{"formula": "Ir5RhTi2", "sg": "Pbam, No. 55", "xc": "DFT-r2SCAN", "imaginary dielectric function ε2 (interband only) at 3 eV": 38, "imaginary dielectric function ε2 (interband only) at 5 eV": 7.5}
{"formula": "C14H24Cu2O22", "sg": "P-1", "xc": "r²SCAN+rVV10", "calculated smallest direct band-gap energy Eg,dir [eV]": 2.22}
{"formula": "ZnFe2Cl8", "sg": "C2/m", "xc": "r²SCAN+U+rVV10 shifted to the HSE06 gap", "refractive index nb at 589 nm": 1.84, "c-axis refractive index at 589 nm": 1.97, "RI (589 nm, ⊥ bc plane)": 2.02}
{"formula": "C12H8F6O3", "sg": "P-1, No. 2", "xc": "r²SCAN+rVV10", "energy offset between the first and second valence bands [eV]": 0.00}
{"formula": "BiH3Pu3", "sg": "Pm-3n, No. 223", "xc": "DFT-r2SCAN", "real part ε1 of the complex permittivity for 633 nm light": 4.1, "absorptive part ε2 of the complex permittivity for 633 nm light": 7.5}
{"formula": "Cs2H5MgRb", "sg": "Immm, No. 71", "xc": "DFT-r2SCAN", "E_hull [meV atom⁻¹]": 34, "cohesive energy [eV atom⁻¹]": 2.00, "calculated density [g cm⁻³]": 3.34}
{"formula": "Br4CsFe", "sg": "Pnma, No. 62", "xc": "r²SCAN+U+rVV10", "ΔHf [eV atom⁻¹]": -1.18}
{"formula": "EuTeO4", "sg": "P2", "xc": "DFT-r2SCAN", "μ_0M_s [T]": 0.78, "spin polarisation P(EF) [%]": 100}
{"formula": "ScTiPt2Cu2Al2", "sg": "P-4m2", "xc": "DFT-r2SCAN", "energy width ΔE of the hyperbolic window [eV]": 0.00, "absorptive part ε2 of the interband dielectric function averaged from 800 to 2500 nm": 22}
{"formula": "Br5NiTl2", "sg": "I4mm, No. 107", "xc": "r²SCAN+U+rVV10", "μ_0M_s [T]": 0.047}
{"formula": "Ac3CmZr4O14", "sg": "R-3m, No. 166", "xc": "DFT-r2SCAN", "Cm 5f orbital occupancy per atom": 7.1, "centroid of the occupied Cm 5f PDOS (VBM set to zero) [eV]": -1.12, "Zr 4d electron count per atom (filled states)": 1.7, "occupied Zr 4d band centre relative to the VBM [eV]": -3.26, "O 2p electron count per atom (filled states)": 4.8, "occupied O 2p band centre relative to the VBM [eV]": -2.30}
{"formula": "Ti2MnIr2AgGa2", "sg": "P-4m2", "xc": "DFT-r2SCAN", "ηQ(Ag)": 0.00, "principal EFG component Vzz at the Ga site [×10²¹ V/m²]": 1.72, "ηQ(Ga)": 0.41, "size of the Ga NMR quadrupolar coupling CQ [MHz]": 7.10, "maximum gallium nuclear quadrupole resonance (NQR) frequency [MHz]": 3.65}
{"formula": "AuHf4N3", "sg": "P63/mmc, No. 194", "xc": "DFT-r2SCAN", "lightness in the CIE L*a*b* color space": 83, "CIELAB a*": 3, "b* coordinate in CIELAB colour space": 4, "C*ab": 5}
{"formula": "Cs3YAc2Se6", "sg": "C2/m", "xc": "r²SCAN+rVV10", "Se 4p electron count per atom (filled states)": 4.9, "occupied Se 4p band centre relative to the VBM [eV]": -1.03}
{"formula": "PS3Sc8Se4", "sg": "R-3m, No. 166", "xc": "DFT-r2SCAN", "reflectivity at 450 nm [%]": 13, "reflectivity at 550 nm [%]": 35, "reflectivity at 633 nm [%]": 53, "reflectivity at 650 nm [%]": 56}
{"formula": "InSe8V4", "sg": "R-3m, No. 166", "xc": "DFT-r2SCAN", "mean Bader atomic volume of indium [Å3]": 18.0, "mean Bader atomic volume of vanadium [Å3]": 10.4, "mean Bader atomic volume of selenium [Å3]": 29.7}